With HSE06, we obtain for a two-Si-backed N dangling-bond trap near Si₃N₄ on polar-face GaN (5.5 Å into the amorphous Si3N4 from interface 1, the Ga face, (0001), of GaN against Si3N4, total charge 0, reaction: N• + H2 → N-H + H) (remark: one path at one site in one model; an end point may not be fully relaxed; more than one step, with one saddle converged; not checked against measurements) an ETS − E(DB⁰) − E(H₂, gas) of 1.17 eV. Calculations on a neutral Pd atom interacting with a neutral Pb atom in vacuum (lowest electronic state found, head-on collision, by centre-of-mass energy) with scalar-relativistic r²SCAN (remark: not checked against measurements) yield an internuclear separation at closest approach for E = 300 eV of 1.013 Å, an internuclear separation at closest approach for E = 1000 eV of 0.759 Å and an internuclear separation at closest approach for E = 3000 eV of 0.557 Å. With rev-vdW-DF2//r²SCAN+rVV10, we obtain for the reaction HCl(g) → HCl(surface, split or whole) on bare m-HfO₂(001) + 2.8 HCl(ads)/nm² in a rearranged geometry (1.05 nm² cell) (remark: not checked against measurements) an average reaction energy from zero to this coverage of -1.92 eV and a coverage-averaged reaction energy, 0.9 nm⁻² → this coverage of -1.56 eV. With HSE06 on r²SCAN+rVV10 geometries, we obtain for S on the O site at the 180° domain boundary on the (21-30) plane in wurtzite ZnO (an IDB* with a kink every 2½ cells, whose step moves those kinks, charge 0, one defect per 89 Å² of wall) (remark: not checked against measurements) a defect–domain-wall binding energy (positive = attractive) of 0.016 eV and an abs(ΔE) between the two domains of 0.001 eV. With HSE06, we obtain for an adatom of Ge on free-standing monolayer GeS (puckered) (remark: not checked against measurements) a formation energy when neutral (from diamond-structure Ge) of 1.62 eV, an energy of formation when neutral, germanium-rich environment of 1.62 eV and an energy of formation when neutral, sulfur-rich environment of 2.07 eV. Calculations on H on O's site in ZnInGaO4 in R3m (ordered model, (1 Ga + 3 Zn)-coordinated O site, charge +1, no free-carrier scattering, 1e20 defects/cm³, averaged over directions) with r²SCAN + T-matrix and Boltzmann transport (remark: this method missed its lab check on dopants that give free carriers; the defect's scattering is probably a little low; the real, disordered material conducts heat much less well) yield a κ_lat(200 K) of 33.3 W m-1 K-1, a κ_lat(400 K) of 14.8 W m-1 K-1 and a κ_lat(600 K) of 9.75 W m-1 K-1. Calculations on the formation of the GeF₃(PH₃)⁺/F⁻ ion pair in electron collisions with free GeF₄(PH₃) molecules with r²SCAN-D4//ωB97X-D3(BJ) (remark: not checked against measurements) yield a thermochemical reaction threshold ΔE(0 K) of 8.92 eV. With r²SCAN+rVV10, we obtain for a full inhibitor layer of chlorotrimethylsilane (bound by SiMe3Cl → SiC3H8Cl* + ½ H2) on clean Ru(0001) (1.57 nm² cell, 1.9 molecules per nm²) (remark: a denser layer of further products may form; a molecule has in effect broken; another form might fill its gaps; other bonds change too) a largest opening diameter after removal of the most weakly bound molecule of 6.0 Å. With r²SCAN+rVV10, we obtain for the reaction Mg-O + H2O → Mg-OH + H-O of one molecule with one Mg-O bond in amorphous MgSiO3 (at one 1.99 Å bond picked as typical, with the attacked Mg bonded to 5 O, and the leaving O to 1 Si and 2 Mg at angles of 121° and 145° to the bond, in the product) (remark: a learned potential made the glass; other bonds change too; the attacked bond doesn't fully break; the product is barely a minimum) a QTAIM charge of the attacked Mg center of 1.71 e, a QTAIM charge of the leaving O atom of -1.51 e, a q_Bader(O of the molecule) of -1.42 e and an atoms-in-molecules (AIM) net charge of the transferred hydrogen of 0.65 e. With r²SCAN+rVV10//rev-vdW-DF2, we obtain for the reaction CH2NC* → CH2* + CN* on W(110) (remark: the same calculation in rev-vdW-DF2 missed its lab check) an ETS − EIS, with the adsorbed reactant as initial state of 0.59 eV. With r²SCAN+rVV10, we obtain for the reaction SiH3(g) + H* → SiH4(g) (abstraction by a radical) at a surface C atom on H-covered 4H-SiC(000-1) (0.98 nm² cell) a saddle-point distance R(Si···H) of the bond formed in the reaction of 1.61 Å, a TS bond length of the scissile C-H bond of 1.59 Å and a lower bound for the imaginary frequency ν‡ at the saddle point of 692 cm^-1. With rev-vdW-DF2, we obtain for an ordered monolayer of the amine C18H39N (R-NH2 → RNH2*, R = octadecyl) on clean Cu(100) (remark: not checked against measurements; a small difference, which magnifies errors; at one density or more, not every molecule is bonded to the surface) an energy change per molecule added on taking the packing density from 4.51 to 5.26 per nm² (negative if energy is released) of -2.2 eV. Calculations on the gas-phase bond fission of SiHCl₂I yielding SiHCl₂ + I with r²SCAN-D4//ωB97X-D3(BJ) (remark: not checked against measurements) yield a ΔE_diss(0 K) of 3.03 eV. With DD-RSH-CAM, we obtain for tungsten in an interstitial position (Wᵢ) in cubic CeO₂ (remark: a lower state may be missing; a charge may not be stable; this method missed its lab check on levels) a zero-phonon energy for hole capture at a centre of charge +3 of 2.64 eV, a reorganisation energy λ for hole capture by a centre of charge +3 of 0.70 eV, a mean energy of the phonons coupled to hole capture by a centre of charge +3 of 58 meV, a lower limit of the Huang-Rhys parameter for hole capture at q = +3 of 12.1, a classical hole capture barrier (q = +3) of 1.36 eV and a peak photon energy emitted if hole capture by the +3 charge state is radiative of 1.95 eV. Calculations on the complex formed by substitutional indium and a native silicon interstitial (In(Si)–Siᵢ) in Si (charge 0, spin 1/2, about Cs symmetry, nucleus: Si with 5 Si at 2.33 to 2.56 Å, 2.56 Å from the atom with the most spin, mean of 2 alike) with HSE06 (remark: probably depends on the cell's size; the isotropic part lacks core polarization) yield a ²⁹Si isotropic hf coupling (Axx + Ayy + Azz)/3 of -33.5 MHz and a ²⁹Si anisotropic hyperfine parameter b (with A∥ = a + 2b) of -1.33 MHz. With r²SCAN-D4//ωB97X-D3(BJ), we obtain for gaseous CoHF (name: fluorohydridocobalt) (remark: not checked against measurements) a vertical ionisation energy (VIE) of 10.67 eV, a first adiabatic ionization energy of 10.15 eV, a vertical EA of 1.82 eV, an adiabatic electron affinity Eea of 1.84 eV and a vertical detachment energy of the anion of 1.92 eV.